B₂O₃-Al₂O₃-ZnO glass (molar ratio 50:16.7:33.3) was studied in r²SCAN (remark: a learned potential made the glass), where its static dielectric constant equals 6.31. In₂O₃-Al₂O₃-MgO glass (16.5 mol% MgO and 11.9 mol% Al₂O₃, balance In₂O₃) was studied in r²SCAN (remark: a learned potential made the glass), where its static dielectric constant equals 14.1. amorphous Ta61Zr22Mg17 oxide was studied in r2SCAN+rVV10 (remark: a learned potential made the glass), where its density equals 6.837 g/cm³, its Young's modulus equals 104 GPa, its mean coordination of the cations equals 5.69, its mean bond length equals 2.013 Å and its formation energy equals -3.16 eV/atom. Within r²SCAN, non-crystalline Fe₇₅Co₁₄Ta₁₁ (remark: a learned potential made the glass) is found to have a density of 9.282 g/cm³, a mean coordination of 12.7, a mean bond length of 2.624 Å and a formation energy of 0.104 eV/atom. Within r²SCAN, HfO₂-Y₂O₃-Al₂O₃ glass (molar ratio 84.4:11.6:4) (remark: a learned potential made the glass) is found to have a static dielectric constant of 19.4. SiO₂-Al₂O₃-B₂O₃ glass (molar ratio 67.5:26.5:6) was studied in r²SCAN (remark: a learned potential made the glass), where its static dielectric constant equals 5.09. ZrO₂-Sc₂O₃-Al₂O₃-Nb₂O₅ glass (molar ratio 79.5:13.3:3.6:3.6) was studied in r2SCAN+rVV10 (remark: a learned potential made the glass), where its density equals 5.084 g/cm³, its Young's modulus equals 142 GPa, its mean coordination of the cations equals 6.33, its mean bond length equals 2.109 Å and its formation energy equals -3.62 eV/atom. Within r2SCAN with HSE06's shift, Si₀.₇₁Al₀.₂₉O₀.₇₂N₀.₇₅ glass (remark: a learned potential made the glass) is found to have a calculated Tauc gap of 5.21 eV and a refractive index at 633 nm of 1.793. Within r2SCAN+rVV10, SiO₀.₂₄N₁.₁₇ glass (remark: a learned potential made the glass) is found to have a density of 2.958 g/cm³, a Young's modulus of 230 GPa, a mean coordination of the cations of 4.01, a mean bond length of 1.727 Å and a formation energy of -1.33 eV/atom. amorphous In40Zn26Al23Sn11 oxide was studied in r2SCAN with HSE06's shift (remark: a learned potential made the glass), where its refractive index at 633 nm equals 1.993. Within r2SCAN with HSE06's shift, La₂O₃-Nb₂O₅ glass (molar ratio 60:40) (remark: a learned potential made the glass) is found to have a calculated Tauc gap of 4.71 eV and a refractive index at 633 nm of 2.078. amorphous Sn59In33Ge8 oxide was studied in r2SCAN+rVV10 (remark: a learned potential made the glass), where its density equals 6.529 g/cm³, its Young's modulus equals 112 GPa, its mean coordination of the cations equals 5.73, its mean bond length equals 2.082 Å and its formation energy equals -1.76 eV/atom. non-crystalline Fe₆₈Zr₁₇B₁₅ was studied in r²SCAN (remark: a learned potential made the glass), where its density equals 7.208 g/cm³, its mean coordination equals 12.1, its mean bond length equals 2.615 Å and its formation energy equals -0.00504 eV/atom. Within HSE06, amorphous Si oxynitride with 27% N (remark: a learned potential made the glass) is found to have a calculated gap with tail states of 4.84 eV. SiO₂-ZrO₂-TiO₂ glass (34 mol% ZrO₂ and 32 mol% TiO₂, balance SiO₂) was studied in r²SCAN (remark: a learned potential made the glass), where its static dielectric constant equals 12.9. Within r²SCAN, amorphous Si56P24B20 oxide (remark: a learned potential made the glass) is found to have a static dielectric constant of 4.28.